Calculated properties

LC-ωPBE-D3(BJ)/SMD//B3LYP-D4 with no outer waters gives the aqueous conversion of [Cu(C6H18N4)(H2O)]²⁺ (square pyramidal, doublet, ligand bound by 4 amine N) to [Cu(C6H18N4)]²⁺ (square planar, doublet, ligand bound by 4 amine N) (balanced by liquid water; ligand, in any protonation state: triethylenetetramine) (remark: not checked against measurements) a standard-state Gibbs free energy change (25 °C) of 1.5 kJ/mol.
r²SCAN-D4/SMD//B3LYP-D4 with no outer waters predicts that the aqueous conversion of [NbO(C3H2O4)(C3H3O4)(H2O)2] (distorted pentagonal bipyramidal, singlet, ligand bound by 4 carboxyl O, protonated at carboxyl O) to [NbO(C3H3O4)(C3H4O4)(OH)2] (octahedral, singlet, ligand bound by 3 carboxyl O, protonated at carboxyl O ×3) (balanced by liquid water; ligand, in any protonation state: malonate) (remark: not checked against measurements) has a standard-state Gibbs free energy change (25 °C) of 4.3 kJ/mol.
ωB97M-V/SMD//B3LYP-D4 with 12 explicit outer waters and a learned potential's vibrations predicts that the aqueous conversion of [La(SO4)(OH)(H2O)6] (dodecahedral, singlet, ligand bound by 1 sulfuryl O) to [La(SO4)(OH)(H2O)3] (trigonal prismatic, singlet, ligand bound by 2 sulfuryl O) (balanced by liquid water; ligand, in any protonation state: sulfate) (remark: not checked against measurements; unsure by about 10 kJ/mol) has a standard-state Gibbs free energy change (25 °C) of 60.0 kJ/mol.
PBE0-D3(BJ)/SMD//B3LYP-D4 with no outer waters predicts that the aqueous conversion of [Fe(C2H7NO)2(H2O)2]²⁺ (octahedral, quintet, ligand bound by 2 alcohol OH and 2 amine N, protonated at coordinated alcohol O ×2) to [Fe(C2H7NO)2(H2O)3]²⁺ (octahedral, quintet, ligand bound by 1 alcohol OH and 2 amine N, protonated at alcohol O and coordinated alcohol O) (balanced by liquid water; ligand, in any protonation state: ethanolamine) (remark: not checked against measurements) has a standard-state Gibbs free energy change (25 °C) of 16.8 kJ/mol.
r²SCAN-D4/SMD//B3LYP-D4 with no outer waters predicts that the aqueous conversion of [ReO2(C6H6O7)(OH)(H2O)] (distorted octahedral, singlet, ligand bound by 1 alcohol O and 1 carboxyl O, protonated at carboxyl O ×2) to [ReO3(C6H7O7)] (trigonal bipyramidal, singlet, ligand bound by 1 alcohol O and 1 carboxyl O, protonated at carboxyl O ×3) (balanced by liquid water; ligand, in any protonation state: citrate) (remark: not checked against measurements) has a standard-state Gibbs free energy change (25 °C) of -15.0 kJ/mol.
ωB97M-V/SMD//B3LYP-D4 with no outer waters gives the aqueous conversion of [Ta(C2H4O2)(OH)4]⁻ (distorted octahedral, singlet, ligand bound by 2 alcohol O) to [TaO(C2H5O2)(OH)3(H2O)]⁻ (octahedral, singlet, ligand bound by 1 alcohol O, protonated at alcohol O) (balanced by liquid water; ligand, in any protonation state: ethylene glycol) (remark: not checked against measurements) a standard-state Gibbs free energy change (25 °C) of 23.8 kJ/mol.
r²SCAN-D4/SMD//B3LYP-D4 with no outer waters gives the aqueous conversion of [Co(C5H7NO4)(H2O)3] (octahedral, quartet, ligand bound by 1 amine N and 2 carboxyl O) to [Co(C5H7NO4)(H2O)4] (octahedral, quartet, ligand bound by 1 amine N and 1 carboxyl O) (balanced by liquid water; ligand, in any protonation state: L-glutamate) (remark: not checked against measurements) a standard-state Gibbs free energy change (25 °C) of 24.3 kJ/mol.
LC-ωPBE-D3(BJ)/SMD//B3LYP-D4 with no outer waters gives the aqueous conversion of [Zr(C3H2O4)2(OH)(H2O)2]⁻ (pentagonal bipyramidal, singlet, ligand bound by 4 carboxyl O) to [Zr(C3H2O4)(C3H3O4)(OH)2]⁻ (octahedral, singlet, ligand bound by 4 carboxyl O, protonated at carboxyl O) (balanced by liquid water; ligand, in any protonation state: malonate) (remark: not checked against measurements) a standard-state Gibbs free energy change (25 °C) of 14.7 kJ/mol.
r²SCAN-D4/SMD//B3LYP-D4 with no outer waters gives the aqueous conversion of [Sn(C6H4O2)(OH)3(H2O)]⁻ (octahedral, singlet, ligand bound by 2 phenolic O) to [Sn(C6H4O2)(OH)3]⁻ (trigonal bipyramidal, singlet, ligand bound by 2 phenolic O) (balanced by liquid water; ligand, in any protonation state: catecholate) (remark: not checked against measurements) a standard-state Gibbs free energy change (25 °C) of 6.5 kJ/mol.
ωB97M-V/SMD//B3LYP-D4 with 12 explicit outer waters and a learned potential's vibrations gives the aqueous conversion of [Sb(H3SiO4)(OH)2] (trigonal pyramidal, singlet, ligand bound by 1 O, protonated at O ×3) to [Sb(H3SiO4)(OH)2(H2O)] (seesaw, singlet, ligand bound by 1 O, protonated at O ×3) (balanced by liquid water; ligand, in any protonation state: silicate) (remark: not checked against measurements; unsure by about 10 kJ/mol) a standard-state Gibbs free energy change (25 °C) of 13.0 kJ/mol.
LC-ωPBE-D3(BJ)/SMD//B3LYP-D4 with no outer waters predicts that the aqueous conversion of [MoO2(C7H4O3)(OH)(H2O)]⁻ (distorted octahedral, singlet, ligand bound by 1 carboxyl O and 1 phenolic O) to [MoO2(C7H4O3)(OH)]⁻ (trigonal bipyramidal, singlet, ligand bound by 1 carboxyl O and 1 phenolic O) (balanced by liquid water; ligand, in any protonation state: salicylate) (remark: not checked against measurements) has a standard-state Gibbs free energy change (25 °C) of -7.7 kJ/mol.
LC-ωPBE-D3(BJ)/SMD//B3LYP-D4 with no outer waters gives the aqueous conversion of [Cd(C2H7NO)(OH)(H2O)4]⁺ (octahedral, singlet, ligand bound by 1 amine N, protonated at alcohol O) to [Cd(C2H7NO)(OH)(H2O)]⁺ (tetrahedral, singlet, ligand bound by 1 alcohol OH and 1 amine N, protonated at coordinated alcohol O) (balanced by liquid water; ligand, in any protonation state: ethanolamine) (remark: not checked against measurements) a standard-state Gibbs free energy change (25 °C) of -19.6 kJ/mol.
ωB97M-V/SMD//B3LYP-D4 with no outer waters predicts that the aqueous conversion of [WO2(C2H3O2)2(OH)(H2O)]⁻ (distorted octahedral, singlet, ligand bound by 2 carboxyl O) to [WO3(C2H3O2)(C2H4O2)]⁻ (octahedral, singlet, ligand bound by 3 carboxyl O, protonated at carboxyl O) (balanced by liquid water; ligand, in any protonation state: acetate) (remark: not checked against measurements) has a standard-state Gibbs free energy change (25 °C) of -2.2 kJ/mol.
PBE0-D3(BJ)/SMD//B3LYP-D4 with no outer waters gives the aqueous conversion of [Mn(C6H5O7)(H2O)3] (octahedral, quintet, ligand bound by 1 alcohol O and 2 carboxyl O, protonated at carboxyl O) to [Mn(C6H5O7)(H2O)2] (square pyramidal, quintet, ligand bound by 1 alcohol O and 2 carboxyl O, protonated at carboxyl O) (balanced by liquid water; ligand, in any protonation state: citrate) (remark: not checked against measurements) a standard-state Gibbs free energy change (25 °C) of 12.7 kJ/mol.
PBE0-D3(BJ)/SMD//B3LYP-D4 with no outer waters predicts that the aqueous conversion of [TeO(C3H2O4)(OH)4]²⁻ (octahedral, singlet, ligand bound by 1 carboxyl O) to [TeO2(C3H2O4)(OH)2]²⁻ (octahedral, singlet, ligand bound by 2 carboxyl O) (balanced by liquid water; ligand, in any protonation state: malonate) (remark: not checked against measurements) has a standard-state Gibbs free energy change (25 °C) of 17.1 kJ/mol.
ωB97M-V/SMD//B3LYP-D4 with no outer waters predicts that the aqueous conversion of [Ga(C7H6N2)(OH)(H2O)4]²⁺ (octahedral, singlet, ligand bound by 1 ring N, protonated at ring N) to [Ga(C7H6N2)(OH)(H2O)3]²⁺ (trigonal bipyramidal, singlet, ligand bound by 1 ring N, protonated at ring N) (balanced by liquid water; ligand, in any protonation state: benzimidazole) (remark: not checked against measurements) has a standard-state Gibbs free energy change (25 °C) of 10.4 kJ/mol.
r²SCAN-D4/SMD//B3LYP-D4 with no outer waters gives the aqueous conversion of [WF2(OH)3(H2O)]⁻ (octahedral, triplet) to [WOF2(OH)]⁻ (square planar, singlet) (balanced by liquid water) (remark: not checked against measurements) a standard-state Gibbs free energy change (25 °C) of 21.4 kJ/mol.
LC-ωPBE-D3(BJ)/SMD//B3LYP-D4 with no outer waters gives the aqueous conversion of [Ce(NO3)(OH)(H2O)6]²⁺ (distorted capped square antiprismatic, singlet, ligand bound by 2 O) to [Ce(NO3)(OH)(H2O)5]²⁺ (square antiprismatic, singlet, ligand bound by 2 O) (balanced by liquid water; ligand, in any protonation state: nitrate) (remark: not checked against measurements) a standard-state Gibbs free energy change (25 °C) of 2.5 kJ/mol.
ωB97M-V/SMD//B3LYP-D4 with no outer waters predicts that the aqueous conversion of [Sn(H3SiO4)(OH)(H2O)2] (seesaw, singlet, ligand bound by 1 O, protonated at O ×3) to [Sn(H3SiO4)(OH)(H2O)] (trigonal pyramidal, singlet, ligand bound by 1 O, protonated at O ×3) (balanced by liquid water; ligand, in any protonation state: silicate) (remark: not checked against measurements) has a standard-state Gibbs free energy change (25 °C) of -8.2 kJ/mol.
ωB97M-V/SMD//B3LYP-D4 with no outer waters gives the aqueous conversion of [Fe(C3H3O4)(H2O)5]⁺ (octahedral, quintet, ligand bound by 1 carboxyl O, protonated at carboxyl O) to [Fe(C3H3O4)(H2O)4]⁺ (octahedral, quintet, ligand bound by 2 carboxyl O, protonated at carboxyl O) (balanced by liquid water; ligand, in any protonation state: malonate) (remark: not checked against measurements) a standard-state Gibbs free energy change (25 °C) of -4.9 kJ/mol.
ωB97M-V/SMD//B3LYP-D4 with no outer waters gives the aqueous conversion of [Fe(C5H8NO4)(OH)(H2O)3]⁺ (octahedral, sextet, ligand bound by 1 amine N and 1 carboxyl O, protonated at carboxyl O) to [Fe(C5H8NO4)(OH)(H2O)3]⁺ (octahedral, sextet, ligand bound by 2 carboxyl O, protonated at amine N) (ligand, in any protonation state: L-glutamate) (remark: not checked against measurements) a standard-state Gibbs free energy change (25 °C) of 2.1 kJ/mol.
LC-ωPBE-D3(BJ)/SMD//B3LYP-D4 with no outer waters gives the aqueous conversion of [Sn(C2H6O7P2)(OH)(H2O)]⁻ (distorted seesaw, singlet, ligand bound by 2 phosphoryl O, protonated at alcohol O and phosphoryl O ×2) to [Sn(C2H6O7P2)(OH)]⁻ (trigonal pyramidal, singlet, ligand bound by 2 phosphoryl O, protonated at alcohol O and phosphoryl O ×2) (balanced by liquid water; ligand, in any protonation state: 1-hydroxyethane-1,1-diphosphonate) (remark: not checked against measurements) a standard-state Gibbs free energy change (25 °C) of -8.2 kJ/mol.
LC-ωPBE-D3(BJ)/SMD//B3LYP-D4 with no outer waters predicts that the aqueous conversion of [Cr(C2H8N2)(OH)(H2O)3]²⁺ (octahedral, quartet, ligand bound by 2 amine N) to [Cr(C2H9N2)(OH)2(H2O)3]²⁺ (octahedral, quartet, ligand bound by 1 amine N, protonated at amine N) (balanced by liquid water; ligand, in any protonation state: ethylenediamine) (remark: not checked against measurements) has a standard-state Gibbs free energy change (25 °C) of 34.3 kJ/mol.
PBE0-D3(BJ)/SMD//B3LYP-D4 with no outer waters predicts that the aqueous conversion of [Co(C2H3O2)2(H2O)4]⁺ (octahedral, singlet, ligand bound by 2 carboxyl O) to [Co(C2H3O2)(C2H4O2)(OH)(H2O)3]⁺ (octahedral, quintet, ligand bound by 2 carboxyl O, protonated at carboxyl O) (balanced by liquid water; ligand, in any protonation state: acetate) (remark: not checked against measurements) has a standard-state Gibbs free energy change (25 °C) of 7.1 kJ/mol.